Calculated properties

1. Mg4ZnO5 (C2/m): derived from HSE06, and from the study of self-trapping (r2SCAN+rVV10, with the carrier's self-interaction removed), with any spin-orbit correction calculated band gap (including any spin-orbit correction) minus the self-trapped hole level depth 3.85 eV
2. Ag2Ga2TeSe3 (C2): r2SCAN magnetic moment per atom 0.00 Bohr magnetons per atom
3. SrNdCuS3 (Pnma): r2SCAN+rVV10 V/N 22.6 Å^3/atom
4. CaCu2Al3 (P6/mmm), point defect H_{i}: r2SCAN H binding energy (one added atom) -0.18 eV, volume change on inserting one H atom 0.5 Å³, change in the cell's net magnetic moment due to a single hydrogen interstitial 0.00 μB
5. Na2GeS3 (P21/c): derived from HSE06, and from the study of self-trapping (r2SCAN, with the carrier's self-interaction removed), with any spin-orbit correction calculated band gap (including any spin-orbit correction) minus the self-trapped hole level depth 2.73 eV
6. PbCd7Zn8Se8S8 (P1): r2SCAN crystallographic density Dx 5.13 g/cm^3, E_compound − E_competing phases 117 meV/atom, energy of cohesion 2.80 eV per atom
7. Ga3AlP4 (I-42m): DD-r2SCANH with spin-orbit coupling calculated electronic band gap 2.40 eV
8. PbNi(BO3)2 (R-3): HSE06 calculated minimum direct band gap 3.47 eV, crystallographic density Dx 6.39 g/cm^3, E_compound − E_competing phases 9 meV/atom
9. Be15Sn16CP32 (111) surface (P-4): r2SCAN surface formation energy 0.81 J m⁻²
10. ferroelectric LiNbO3 (R3c): DD-RSH-CAM with spin-orbit coupling calculated difference between the lowest direct and fundamental band gaps (E_dir − Eg) in DD-RSH-CAM 0.10 eV
11. LiAu6Zn2 (301) surface (P42/mnm), slab: large: learned potential, on a structure that it relaxed and DFT didn't OH adsorption energy E_ads by machine-learned force field (MLFF-optimised geometry, not re-optimised with DFT) -0.38 eV, OOH adsorption energy E_ads by machine-learned force field (MLFF-optimised geometry, not re-optimised with DFT) 3.303 eV, E_ads(OH) − E_ads(OOH) (MLIP energies, MLIP-relaxed geometry, no DFT relaxation) -3.69 eV
12. Rh2VTe2 (Pbam): r2SCAN+rVV10 energy barrier for interlayer sliding 0.89 meV/Å², barrier height for layer gliding (at the higher-barrier gap where there are two) 0.89 meV/Å²
13. ScHf3Si4 (Pm): r2SCAN rigidity modulus 89 GPa, Young's modulus 221 GPa
14. CoIn12V3O28 (Imm2): r2SCAN (remark: the magnetic order is undecided) maximum local magnetic moment 1.20 μB, volume magnetization μ0M 0.04 T, energy gain of the FM state over the most stable alternative spin configuration 1 meV per magnetic atom
15. Mo3C2 (R-3c): r2SCAN rigidity modulus 105 GPa, Young's modulus 283 GPa
16. CuSbTe (Pnma): r2SCAN E_form of the lowest-energy stoichiometric antisite pair 0.96 eV
17. indium monosulfide (P63/mmc): r2SCAN+rVV10 E_f -0.69 eV per atom; vs lab value: InS (Pnnm): formation enthalpy -33 kcal/mol (298 K)
18. Mg18Hg17GaS36 (C2): r2SCANh crystallographic density Dx 4.86 g/cm^3, E_compound − E_competing phases 49 meV/atom
19. Ta2MnFe3 (0001) surface (P63/mmc): RPBE adsorption energy of CO calculated with the RPBE functional -1.95 eV
20. Zr2TlN (10-11) surface (P63/mmc): r2SCAN work function φ 3.77 eV
21. Bi3AuO6 (10-1) surface (P2/m): r2SCAN E_vac − E_VBM 5.25 eV
22. Zr4GaN2 (P63/mmc): PBEsol crystallographic density Dx 6.91 g/cm^3, E_compound − E_competing phases 90 meV/atom, electronic density of states at the Fermi level N(EF) 0.64 per eV per atom
23. ThCu2P2 (P-3m1): r2SCAN B0 117 GPa
24. V5Se4 (I4/m): PBEsol rigidity modulus 72 GPa, Young's modulus 181 GPa
25. δ-Ni3Sb (001) surface, non-spin-polarized: r2SCAN surface formation energy 1.14 J m⁻²
26. TlLuTe2 (R-3m): HSE06 calculated minimum direct band gap 2.07 eV
27. Ru4AlGe3 (R3): RPBE (remark: −0.14 eV on another face) RPBE-calculated nitrogen adsorption energy ΔE_N* 0.35 eV
28. CaB2C6 (Cccm), non-spin-polarized: r2SCAN crystallographic density Dx 2.15 g/cm^3, energy of cohesion 6.90 eV per atom, electronic density of states at the Fermi level N(EF) 0.003 per eV per atom
29. ZrPd2Zn (Pmmn): r2SCAN E_f -0.70 eV per atom
30. Y7In8GeTe16 (0001) surface (R-3m): r2SCAN surface formation energy 0.15 J m⁻²
31. LaNi4Ga6 (P-6m2): r2SCAN rigidity modulus 54 GPa, Young's modulus 141 GPa
32. Ce6PuO12 (R-3): r2SCAN E_f -3.72 eV per atom